| compound | case | theory | remark | result |
|---|---|---|---|---|
| 5-layer stack of GaSe in AbbA BccB AbbA BccB AbbA stacking | stacking sequence read from the bottom up, capital letters denote anions | rev-vdW-DF2 | not checked against measurements | vertical distance between the adjacent surface atomic planes of layers 1 and 2, counted from the bottom 3.219 Å; vertical distance between the adjacent surface atomic planes of layers 2 and 3, counted from the bottom 3.214 Å; vertical distance between the adjacent surface atomic planes of layers 3 and 4, counted from the bottom 3.214 Å; vertical distance between the adjacent surface atomic planes of layers 4 and 5, counted from the bottom 3.219 Å |
| 3-layer stack of InSe in AbbA BccB AbbA stacking | stacking sequence read from the bottom up, capital letters denote anions | optB86b-vdW | not checked against measurements | vertical distance between the adjacent surface atomic planes of layers 1 and 2, counted from the bottom 3.012 Å; vertical distance between the adjacent surface atomic planes of layers 2 and 3, counted from the bottom 3.012 Å |
| a 5-layer stack of WSe2 in AbA BaB AcA CbC BcB stacking | sites lettered from the bottom, anions in capitals | LDA | not checked against measurements | vertical distance between the adjacent surface atomic planes of layers 1 and 2, counted from the bottom 3.067 Å; vertical distance between the adjacent surface atomic planes of layers 2 and 3, counted from the bottom 3.090 Å; vertical distance between the adjacent surface atomic planes of layers 3 and 4, counted from the bottom 3.088 Å; vertical distance between the adjacent surface atomic planes of layers 4 and 5, counted from the bottom 3.065 Å |
| 4-layer stack of BN in Ab Bc Ca Bc stacking | stacking sequence read from the bottom up, capital letters denote anions | optB86b-vdW | not checked against measurements | vertical distance between the adjacent surface atomic planes of layers 1 and 2, counted from the bottom 3.259 Å; vertical distance between the adjacent surface atomic planes of layers 2 and 3, counted from the bottom 3.250 Å; vertical distance between the adjacent surface atomic planes of layers 3 and 4, counted from the bottom 3.258 Å |
| multilayer MoSe₂ with 4 layers in AbA–BcB–CbC–BaB registry | stacking sequence read from the bottom up, capital letters denote anions | LDA | not checked against measurements | vertical distance between the adjacent surface atomic planes of layers 1 and 2, counted from the bottom 3.041 Å; vertical distance between the adjacent surface atomic planes of layers 2 and 3, counted from the bottom 3.051 Å; vertical distance between the adjacent surface atomic planes of layers 3 and 4, counted from the bottom 3.043 Å |
| multilayer WS₂ with 4 layers in AbA–BcB–CbC–BaB registry | stacking sequence read from the bottom up, capital letters denote anions | r2SCAN+rVV10 | - | vertical distance between the adjacent surface atomic planes of layers 1 and 2, counted from the bottom 3.129 Å; vertical distance between the adjacent surface atomic planes of layers 2 and 3, counted from the bottom 3.129 Å; vertical distance between the adjacent surface atomic planes of layers 3 and 4, counted from the bottom 3.129 Å |
| a stack of MoS2, WS2 and WS2 (bottom to top) in AbA BaB CbC stacking | sites lettered from the bottom, anions in capitals, strained to a common lattice | rev-vdW-DF2 | not checked against measurements | vertical distance between the adjacent surface atomic planes of layers 1 and 2, counted from the bottom 3.052 Å; vertical distance between the adjacent surface atomic planes of layers 2 and 3, counted from the bottom 3.051 Å |
| 3-layer stack of GaS in AbbA CaaC AccA stacking | stacking sequence read from the bottom up, capital letters denote anions | optB86b-vdW | not checked against measurements | vertical distance between the adjacent surface atomic planes of layers 1 and 2, counted from the bottom 3.121 Å; vertical distance between the adjacent surface atomic planes of layers 2 and 3, counted from the bottom 3.151 Å |